DFT results

Compound  Space group  System  Method  Result
TiV5Sb2  P-4m2  -  HSE06  density of states within about 0.2 eV of the Fermi level 0.497 states/eV per atom
Zr2Nb2CO3  Cmmm  constrained to the Zr2Nb2CN3 lattice  HSE06  density of states within about 0.2 eV of the Fermi level 0.351 states/eV per atom
LaIrGa3  I4mm  -  LDA (VWN)  density of states within about 0.2 eV of the Fermi level 0.590 states/eV per atom
MgPtPdAl  F-43m  -  SCAN+rVV10  density of states within about 0.2 eV of the Fermi level 0.365 states/eV per atom; mean Fermi velocity 8.882 10⁵ m/s
ZrNbAl4  F-43m  -  r2SCAN-L  density of states within about 0.2 eV of the Fermi level 0.394 states/eV per atom
MgHfAgZn  F-43m  -  BEEF-vdW  density of states within about 0.2 eV of the Fermi level 0.422 states/eV per atom; mean Fermi velocity 6.269 10⁵ m/s; shear modulus (Hill average) 37.68 GPa; Young's modulus (Hill average) 98.80 GPa; elastic constant C11 113.3 GPa; elastic constant C12 73.99 GPa
RuCo2Ni2  R-3m  ε_biax = +1.6% in the (0001) plane, all other strains zero  SCAN+rVV10  density of states within about 0.2 eV of the Fermi level 1.176 states/eV per atom; spin polarisation near the Fermi level -43.04 %; largest spin moment on one atom 1.937 μB
ZrRuAl  P-62m  -  optB86b-vdW  density of states within about 0.2 eV of the Fermi level 0.756 states/eV per atom
LiMoOsAl  F-43m  (001) plane strained biaxially by +1.2%  MS0  density of states within about 0.2 eV of the Fermi level 0.105 states/eV per atom; energy relative to the unstrained cell 3.442 meV/atom; mean in-plane stress, positive in tension 3.331 GPa
MoSnS2Se2  Pm  -  rev-vdW-DF2  density of states within about 0.2 eV of the Fermi level 0.329 states/eV per atom; shear modulus (Hill average) 21.49 GPa; Young's modulus (Hill average) 53.13 GPa; Poisson's ratio (Hill average) 0.236
CaPd2GeSi  I4mm  -  BLYP  density of states within about 0.2 eV of the Fermi level 0.561 states/eV per atom
SrTiPt2Sn  I-4m2  -  rSCAN  density of states within about 0.2 eV of the Fermi level 0.707 states/eV per atom